First-principles data

When layered hexagonal (held flat) GaN with Fe on 4.17% of the cation sites (stress-free, one quasi-random Ga46Fe2N48 cell) is calculated with r²SCAN+rVV10, the volume/cation is 22.21 Å^3, the ratio of lattice constants c/a is 1.419 and the total magnetic moment of the cell (spin only, ferromagnetic initialization) is 10 μB.

When the gas-phase insertion RhH(CO)4 + GeH2 → Rh(GeH3)(CO)4 is calculated with CCSD(T)//ωB97X-D3(BJ) (remark: the same calculation in ωB97M-V missed its lab check on transition metals' reaction enthalpies), the enthalpy of reaction at 298 K is -218.9 kJ/mol.

When Ir(acac)(CO)2* → Ir(acac)(CO)* + CO* on Ir(111) (Zn precoverage 15.5 nm⁻²) (1.61 nm² cell, acac: acetylacetonate) is calculated with r²SCAN+rVV10//rev-vdW-DF2 (remark: the same calculation in rev-vdW-DF2 missed its lab check on clean surfaces' barriers), the transition-state energy relative to the adsorbed reactant is 1.04 eV and the apparent activation barrier, referenced to the gas-phase reactant is -0.10 eV.

When a free-standing (110) film of 6 cation layers cut from tetragonal (P42/nmc) ZrO2 (indexed on a 3.6 × 3.6 × 5.2 Å cell, with 1 × (O replaced by NH) on each face per 26 Å² cell) is calculated with HSE06 on r²SCAN+rVV10 geometries (remark: not checked against measurements; the bare film is only metastable; it may have no barrier to the lower form; sensitive to the arrangement of H; only metastable), the Δ(E_vac − E_VBM) relative to the bare film (bulk VBM, mean of the two faces) is -0.98 eV.

We ran LAK on r²SCAN geometries on an O atom (bonded to 2 In and 1 Zn; 3.05 Å from the defect) at an O vacancy holding two H (charge +2; as one H on metal and a hydroxyl; the missing O was bonded to 3 In and 1 Ga; nearest metals Ga at 1.8 Å, In at 2.2 Å, In at 2.5 Å, In at 2.8 Å and In at 3.6 Å) in amorphous In-Ga-Zn oxide (In:Ga:Zn = 10:1:1) (remark: such values missed their lab check; a learned potential made the glass; includes a lasting rearrangement of the glass) and found that its C_Q(¹⁷O) is 3.22 MHz.

When one H2O molecule in Nb2O5 in the amorphous state (lowest-energy solute site in one amorphous cell, centred 2.37 Å from the nearest atom of the solute-free host, minimum solute–host separation r(H–O) = 1.82 Å) is calculated with PBE0-D3(BJ) on r²SCAN+rVV10 geometries (remark: not checked against measurements; a learned potential made the glass; for the intact gas, which may also react with the glass), the binding energy of the dissolved species in the host (free gas as zero, negative if bound) is -0.77 eV.

We ran r²SCAN + transition-state theory with a kT/h prefactor on a Si dangling bond (backed by three O) near the interface of SiO2 on Si(110) (4.3 Å into the amorphous SiO2 from interface 2, total charge 0, reaction: Si-H + H2O → Si-OH + H2) (remark: one path at one site in one model; may include a change elsewhere in the stack; not checked against measurements) and found that its base-10 logarithm of the reverse rate constant (s⁻¹) including zero-point energy at 125 °C is -14.6 and its base-10 logarithm of the reverse rate constant (s⁻¹) including zero-point energy at 400 °C is -3.1.

When an O atom (bonded to 2 In and 2 Ga; to 1 In and 2 Ga without the defect; 3.66 Å from the defect) at interstitial H (charge -1; as a hydroxyl; nearest metals Ga at 2.5 Å, Ga at 2.6 Å, Ga at 2.8 Å, Ga at 3.0 Å and Ga at 3.2 Å) in amorphous In-Ga-O with In:Ga = 1:5 is calculated with r2SCAN (remark: not checked against measurements; a learned potential made the glass; metals trap two of the electrons, and in HSE06 such forms are almost never as stable as charge +1; includes a lasting rearrangement of the glass; without the cell's charged background, about 0.2 eV higher per unit of positive charge; with the core hole its sign may differ), the O 1s XPS binding energy shift (initial-state approximation) referenced to the mean of all O sites in the defect-free film is -0.65 eV and the ΔEB(O 1s, initial state) with respect to the same site in the defect-free cell is -0.32 eV.

When the oxidation of GeH3-SiH3 (cluster model of SiGe) at the Ge-Si bond by CH₃CO₃H in the presence of HF in water (3 more explicit waters, c(etchant) = 1 mol/L, etchant preassembled, oxidation in one step) is calculated with ωB97M-V/C-PCM//B3LYP-D4 (remark: this method missed its lab check), the free energy of the pre-reaction complex with respect to the isolated reactants at 25 °C is 35.2 kJ/mol, the ΔG‡ (separated-reactant reference), Ge-O and Si-O formation with Ge-Si and O-O rupture and H transfer, 25 °C is 132.5 kJ/mol and the Gibbs free energy of the product complex relative to the separated reactants at 25 °C is -405.6 kJ/mol.

When an isolated 0.73 nm thick (100) slab of AlPt (P2_13) (6 atomic layers, both surfaces ending in Al/Pt, truncated 0.92 Å above the next Al/Pt layer, ordered top-side N adsorbate layer, 4.2 × 10¹⁴ atoms/cm²) is calculated with r2SCAN (remark: this method missed its lab check on elements' work functions; the adsorbed layer is unstable against desorbing as molecules), the average work function of the top and bottom surfaces is 5.00 eV.

We ran r²SCAN+rVV10 on WF6 on P-dimer-terminated InP(100)-(2×2) with an H coverage of one per dimer (adsorbed as the whole molecule, 0.72 per square nanometre) and found that its deformation energy of the substrate is 0.27 eV, its deformation energy of the adsorbate is 1.39 eV, its interaction energy of adsorbate and substrate frozen in their adsorbed geometries is -2.27 eV and its nonlocal correlation contribution to the adsorption energy (dispersion) is -0.34 eV.

When Nb interstitial within a freestanding 2H-WSe2 monolayer is calculated with r²SCAN+rVV10 + SOC (remark: the same atoms are lower as another defect; such values missed their lab check), the charge-state transition level (1+/0) referenced to the VBM is 0.65 eV, the charge-state transition level (1+/0) under the CBM is 0.76 eV, the CTL (+1/0) w.r.t. vacuum is -4.44 eV, the charge-state transition level (0/1-) referenced to the VBM is 1.20 eV, the charge-state transition level (0/1-) under the CBM is 0.21 eV and the CTL (0/-1) w.r.t. vacuum is -3.89 eV.

When Al on Ge's site next to Al on Ge's site in alpha-quartz GeO2 (P3121) (charge -1, spin 1/2, about C1 symmetry, nucleus: Ge with 4 O at 1.70 to 1.75 Å, 3.66 Å from the atom with the most spin) is calculated with PBEsol on HSE06 geometries (remark: the isotropic part lacks core polarization), the isotropic hyperfine coupling A_iso of the ⁷³Ge nucleus is 1.76 MHz and the ⁷³Ge axial hyperfine parameter b (defined by A∥ = a + 2b) is -0.12 MHz.

We ran ωB97M-V//r²SCAN+rVV10 on the reaction Zr(dmae)* + F* + Hdmae(g) → Zr(dmae)2* + HF(g) (dmae = 2-dimethylaminoethoxide) at the added Zr atom (originally bonded to 6 F) on β-ZrF4(100) decorated with a single ZrF4 unit (surface unit cell of 1.54 nm²) (remark: not checked against measurements) and found that its energy of reaction for ligand uptake is -0.70 eV.

When an O atom (bonded to 2 In and 1 Ga at 1.87 to 2.15 Å) in amorphous multicomponent oxide with In, Ga and Zn cations in a mole ratio of 1:4:1 (no defects, quench #6) is calculated with r2SCAN (remark: such values missed their lab check; a learned potential made the glass), the C_Q(¹⁷O) is 5.88 MHz and the electric-field-gradient (EFG) asymmetry η is 0.08.

When a surface Hf atom (bonded to 6 O, and to C of the adsorbate; 3.8 Å below the adsorbate-free surface's top heavy atom) beside intact adsorbed CF2 on a-HfO2 with OH coverage of 6.7 nm⁻² (adsorbed at an areal density of 0.84/nm²) is calculated with HSE06 ΔSCF on r²SCAN+rVV10 geometries (remark: its lab check passed, but had no case like this; one small patch, and a learned potential made the glass; partly dissociated, with a bond stretched by over 18%; its calibration, in a metal, may not carry over; at best metastable, as a reacted form is lower; a bond of the surface opens; less sure for a transition metal in a compound), the Hf 4f7/2 core ionization energy (relative to the vacuum level of the surface with no adsorbate, calibrated using one experimental peak) is 20.49 eV.